Calculated properties

SiF4* → SiF3* + F* on the Si-terminated tetragonal MoSi2(112) surface by RPBE//rev-vdW-DF2 (remark: not checked against measurements) → reaction energy with each species adsorbed separately -0.93 eV